At the scalar-relativistic MP2 level, a free pair of neutral boron and indium atoms (lowest electronic state found, head-on collision, by centre-of-mass energy) (remark: not checked against measurements) shows a r_min at 1000 eV of 0.3953 angstrom and a r_min at 3000 eV of 0.251 angstrom. According to transition-state theory on optB88-vdW//r2SCAN+rVV10 (no better than guessing on published processes), the initial uptake of (1-ethyl-1,4-cyclohexadiene)(ethylbenzene)ruthenium after the inhibitor acetylacetone (enol) (100 Pa; a layer with a one-molecule gap in each cell wherever it stays) on bare TiN(100) against amorphous SiO2 terminated by 4.1 OH per nm² (precursor at 10 Pa) (remark: r2SCAN+rVV10 missed its lab check on sticking probabilities; first steps on ideal surfaces, not a film's selectivity; one patch of a glass that a learned potential made; the limits are for a further step that takes 1 s or no time; the reference surface relaxed to a lower form; the slab has a lower form; this approach missed its lab check on selectivity; uptake on SiO2 is rough; uptake on TiN(100) is rough) has a lower limit of lg(r_TiN(100)/r_SiO2) at 250 °C of -19.0, a lower limit of lg(r_TiN(100)/r_SiO2) at 350 °C of -16.7, a log10 of the TiN(100)/SiO2 uptake rate ratio, upper limit, at 250 °C of -14.4 and a log10 of the TiN(100)/SiO2 uptake rate ratio, upper limit, at 350 °C of -10.9. At the harmonic transition-state theory on r2SCAN+rVV10//rev-vdW-DF2 level, the reaction Si2H6* → 2 SiH3* on Si-terminated C54-TiSi2(111) precovered with 3.7 N(CH3)2 per nm² (1.36 nm² cell) (remark: the same calculation in rev-vdW-DF2 missed its lab check on clean surfaces' barriers; the layer rearranges into a higher form than its reference, and a lower one may exist) shows a log10 kb (s⁻¹ per site, unit coverages) at 300 °C of 5.7 and a log10 of the reactive sticking coefficient at 300 °C, neglecting site blocking by the layer of -8.3. According to B3LYP-D4/C-PCM with no outer waters, the water-solvated [Ba(HPO4)(H2O)8] complex (capped square antiprismatic, singlet, ligand bound by 1 phosphoryl O, protonated at phosphoryl O; ligand, in any protonation state: phosphate) has a harmonic wavenumber of the highest-frequency mode of 3848 1/cm. At the RPBE at r2SCAN's lattice level, a complex of interstitial O and a Si substitutional on Hf (O_i–Si_Hf) in monoclinic HfO2 (charge 0, at a 4-fold site of O, C1 symmetry) shows a bond length r(O–O) in the defect center of 1.447 angstrom and an average distance between the defect Si atom and 2 neighboring O atoms of 1.713 angstrom. At the B3LYP-D4/C-PCM level, INT2 on the aqueous-phase pathway for Si–N bond breaking by HF in the Si(NH2)2(OH)-NHSiH3 cluster model of silicon nitride (3 further explicit waters, etchant at 1 mol/L, associative path; at this point: adduct) shows an internuclear distance of the scissile Si–N bond to the leaving group of 1.738 angstrom. According to rev-vdW-DF2, the reaction cyclo[C(C(C)(CH2))CHCHCCHCH]* → cyclo[C(C(C)(CH))CHCHCCHCH]* + H* on Ru(10-11) has a C–H distance in the transition state, breaking bond of 1.58 angstrom, an absolute value of the transition-state imaginary frequency, frozen slab of 927 1/cm, a transition-state net Bader charge of the adsorbate of -1.43 e and a ZPE difference between transition state and initial state of -0.14 eV. According to RPBE ΔSCF on r2SCAN+rVV10 geometries, a C atom (in C4H12N2Si; bonded to 3 H and N; one of 4 alike) of reacted SiH2(NMe2)2 (split into C4H12N2Si (on Rh) and 2 × H (on Rh)) on clean Rh(111) surface (coverage 1.01 per nm²) (remark: its lab check passed, but had no case like this; other products may be lower; the hole is probably overscreened in this small cell; a charge-transfer final state, so the main line may lie higher) has a C 1s core-level binding energy relative to EF (calibrated against one experimental peak) of 286.15 eV. At the DD-RSH-CAM level, Cl at an interstitial site (Cl_i) in bixbyite Sc2O3 (remark: a lower state may be missing; a charge may not be stable; this method missed its lab check on levels) shows a luminescence band width at room temperature for capture of an electron by the defect with charge 0 of 0.84 eV. At the r2SCAN meta-GGA level, an O atom (bonded to 3 Ga; 3.22 Å from the defect) at interstitial H (charge -1; as H on metal; nearest metals Ga at 1.6 Å, Ga at 2.4 Å, Ga at 2.6 Å, Ga at 2.9 Å and Ga at 2.9 Å) in amorphous Ga2O3 (a-Ga2O3) (remark: such values missed their lab check; a learned potential made the glass; the structure isn't a minimum in HSE06; usually not the lowest form at this charge) shows a ¹⁷O quadrupole coupling constant (C_Q) of 4.96 MHz and a quadrupolar asymmetry parameter ηQ of 0.64. At the scalar-relativistic PBE0 level, a free pair of neutral osmium and platinum atoms (lowest electronic state found, relative to the separate atoms) (remark: not checked against measurements; lacks spin-orbit coupling, which matters here) shows a V(r = 1.8 Å) of 2.408 eV, a V(r = 2 Å) of -2.027 eV and a V(r = 2.2 Å) of -3.256 eV. According to r2SCAN meta-GGA, interstitial H in amorphous Ga-Zn oxide (Ga:Zn = 1:5) (charge -1, with H bonded to Zn at 1.57 Å, and 2.84 Å from the nearest O) (remark: a learned potential made the glass; this method's wavenumbers just missed their lab check) has a highest hydrogen mode frequency, harmonic of 1721 1/cm and a q_Bader(H) of -0.39 e. At the DFT (PBEsol) level, Lu-substituted wurtzite AlN (16.7% cation-site substitution) ((0001) film at -3% biaxial strain, one quasi-random Al40Lu8N48 cell, lowest unconstrained path found for polarization reversal in 48 formula units) (remark: not checked against measurements) shows an activation barrier for ferroelectric switching of 81.6 meV per formula unit. At the transition-state theory on rev-vdW-DF2//r2SCAN+rVV10 level, the reaction [C4H9O3P]H* + HfCl4 → [C4H9O3P]HfCl3* + HCl at a full inhibitor layer of butylphosphonic acid (bound by BuPO3H2 + OH* → PC4H10O3* + H2O; 3.4 per nm²), less one molecule per cell, on amorphous MoO3 with 4.1 × 10¹⁴ OH/cm² (model of Mo native oxide) (1.46 nm² cell, gas at 10 Pa) (remark: not checked against measurements; a structure isn't fully relaxed; from a constrained structure, not a true saddle; one patch of a glass that a learned potential made; the reference layer relaxed to a lower form; with estimated vibrations) shows a log10 of the rate constant from the adsorbed state in s⁻¹ at 250 °C of 8.5. According to r2SCAN meta-GGA, N at an interstitial site (N_i) in quartz (SiO2) (P3221) (charge +1, atom: Si with 3 O at 1.58 to 1.59 Å and 1 N at 1.88 Å, 1.9 Å from the defect) has a QTAIM atomic charge of Si in the ground state of 3.19 e and a change in Si Bader charge relative to the perfect crystal of -0.04 e. At the ωB97X-D3(BJ) level, the transition state for the gas-phase protolysis reaction SiH2I2 + HCl → SiHClI2 + H2 (singlet path) shows a Si···H separation in the bond undergoing cleavage of 1.67 angstrom, a MBO of the breaking Si–H bond of 0.45, a H···Cl separation in the bond undergoing cleavage of 1.69 angstrom, a MBO of the breaking H–Cl bond of 0.29, an interatomic distance R(Si-Cl) of the incipient bond of 2.44 angstrom and a Mayer bond order of the forming Si-Cl bond of 0.65. At the r2SCAN meta-GGA level, an ordered alloy with Y on 1 of 8 Al sites in AlN (P63mc) (wurtzite structure, neutral Al7YN8 cell of symmetry P3m1) shows an average lattice parameter a referred to the host unit cell of 3.199 angstrom, a mean cell parameter c, normalised to the host cell of 5.073 angstrom and a volume change per Y atom relative to the pure host of 13.7 Å3. At the r2SCAN+rVV10 level, one CH4 molecule in organosilica glass (SiCOH) with equimolar CH3 and Si (model composition Si22C22O33H66) (at one cell's bottleneck, centred 2.01 Å from the nearest atom of the undisturbed glass, closest contact H to H 2.11 Å, at the transition state) (remark: the glass is a bond-switching model; what the saddle joins is unconfirmed; a lower path may be missing; the top is approximate, as no saddle converged) shows a guest harm. vib. freq. (highest, glass fixed) of 3160 1/cm, a 2nd highest harmonic frequency of the guest (host atoms fixed) of 3140 1/cm, a 3rd highest harmonic normal-mode frequency of the gas species with the glass network fixed of 3130 1/cm, a 4th highest harmonic frequency of the guest (host atoms fixed) of 3020 1/cm, a 5th highest harmonic frequency of the guest (host atoms fixed) of 1550 1/cm and a 6th highest harmonic frequency of the guest (host atoms fixed) of 1540 1/cm. At the B2GP-PLYP-D3(BJ)//ωB97X-D3(BJ) level, the gas-phase dissociative ionization e⁻ + TiCl3(OSiH3) → TiCl3⁺ + SiH3O + 2 e⁻ (remark: not checked against measurements) shows a thermochemical threshold at 0 K of 13.74 eV. According to dielectric-dependent range-separated hybrid r2SCAN, vanadium on W's site in free-standing monolayer 2H-WTe2 has a charge state with the lowest formation energy at midgap EF of -1 e, a maximum stable defect charge q_max of 1 e and a most negative stable charge state of -1 e. According to scalar-relativistic ωB97M-V, an isolated pair of neutral Ti and Co atoms (lowest electronic state found, classical scattering by the repulsive part of the potential, by centre-of-mass energy) (remark: not checked against measurements) has a σm at 100 eV of 2.86 Å², a σm at 300 eV of 1.79 Å², a σm at 1000 eV of 0.995 Å² and a σm at 3000 eV of 0.509 Å². At the r2SCAN + T-matrix and Boltzmann transport level, Gd on C's site in C (Fd-3m) (charge -1, no free-carrier scattering, 1e20 defects/cm³, 300 K, relaxation-time approximation) (remark: this method missed its lab check on dopants that give free carriers) shows a phonon frequency at 50% cumulative lattice thermal conductivity of 13 THz and a phonon mean free path at 50% cumulative thermal conductivity of 110 nm. At the ωB97M-V//ωB97X-D3(BJ) level, the gas-phase dissociation CuF2 → CuF + F (remark: not checked against measurements) shows a bond dissociation energy (BDE) at 0 K of 3.75 eV. According to LAK, LaRhGe2 (Cmcm) (r2SCAN structure, axes c < a < b) has a ballistic conductance per unit area across the (111) plane of 0.586 ×10¹⁵ S/m². According to rev-vdW-DF2, the reaction MoCpN(CO)* → MoN(CO)* + (Cp)* on Mo(110) (remark: this method puts whole depositions too far uphill) has a reaction energy at infinite separation of the adsorbed species of 0.40 eV. At the HSE06 on r2SCAN+rVV10 geometries level, planar-constrained hexagonal h-Al0.75Sc0.25N doped with Ge on 12.5% of cation sites and charge-balanced by 4.17% cation vacancies (stress-free, one quasi-random Al28Sc12Ge6N48 cell) (remark: not checked against measurements) shows an energy above the wurtzite phase of 153.4 meV per formula unit. According to ωB97X-D3(BJ), gaseous ZrCl4(OMe2)⁺ (doublet, cation of: tetrachloro(dimethyl ether)zirconium) has a max. bond angle Cl-Zr-O of 147 degrees. At the r2SCAN meta-GGA level, an O atom (bonded to 1 In, 1 Ga and 1 Zn; 2.93 Å from the defect) at an O vacancy holding two H (charge +2; as one H on metal and a hydroxyl; the missing O was bonded to 4 In; nearest metals In at 2.0 Å, In at 2.3 Å, In at 2.4 Å, In at 2.7 Å and In at 3.6 Å) in amorphous In-Ga-Zn oxide (In:Ga:Zn = 2:1:1) (remark: not checked against measurements; a learned potential made the glass; without the cell's charged background, about 0.2 eV higher per unit of positive charge; with the core hole its sign may differ) shows an initial-state O 1s core-level binding energy shift relative to the O average in the defect-free film of -0.11 eV and an initial-state O 1s core-level binding energy shift relative to the same atom in the defect-free structure of 0.13 eV. According to PBEsol ΔSCF on r2SCAN+rVV10 geometries, a C atom (in C5H5; bonded to H and 2 C, and to Co of the surface; one of 5 alike) of reacted MgCp2 (split into C5H5Mg (on Co) and C5H5 (on Co)) on clean Co(0001) surface (coverage 1.19 per nm²) (remark: not checked against measurements; other products may be lower) has a core-level C 1s binding-energy shift (relative to C bonded to H, 2 C and Mg in gaseous MgCp2, after adding the adsorbate-free surface's work function) of -0.88 eV. At the PBEsol ΔSCF on HSE06 geometries level, a Si atom (bonded to 4 Si at 2.32 to 2.38 Å; 2.2 Å into the Si from the interface) in a stack of Si4O5N2 on (001) silicon (remark: atoms' shifts narrowly missed their lab check; one small model of the interface; the frozen core made Si's shifts 12% too large in test molecules) shows a core-level shift (CLS) of Si 2p from its mean binding energy at interior sites of the silicon layer of -0.03 eV, a ΔEB(Si 2p, initial state) relative to the Si interior mean of -0.11 eV and a total minus initial-state Si 2p core-level shift (both relative to the mean line inside the Si) of 0.08 eV. According to r2SCAN meta-GGA, t-phase ZrO2 (space group P42/nmc) (clamped to the polar phase's (111) plane at -2% biaxial strain, in its own lowest orientation) (remark: the same calculation in r2SCAN+rVV10 missed its lab check) has a ΔE relative to the polar Pca2_1 film of 10.9 meV per formula unit. At the DFT (PBEsol) level, the band of the symmetric N-H stretch of weakly hydrogen-bonded NH2 bonded to Si (2 modes per cell) at the reacting site before the step N-H* + SiMe2(NMe2)2 → N-SiMe2(NMe2)* + HNMe2 on β-Si3N4(0001) functionalized with NH2 at 6.0/nm² and NH at 6.0/nm² (1.5 nm² cell) (remark: such values missed their lab check in r2SCAN+rVV10) shows an intensity-weighted average harmonic wavenumber of 3366 1/cm.